DFT results

* ordered Ga0.5In0.5N (space group R-3m): TPSS mean electron effective mass 0.09 electron masses
* tetragonal zirconia, under 2.5 GPa pressure: r2SCAN mean electron effective mass 0.82 electron masses
* Cs5RbBr6 (space group P2/m): AM05 mean electron effective mass 0.33 electron masses
* thenardite (Na2SO4) (space group Fddd), +4.5% biaxial strain in the (001) plane: PBEsol mean electron effective mass 0.53 electron masses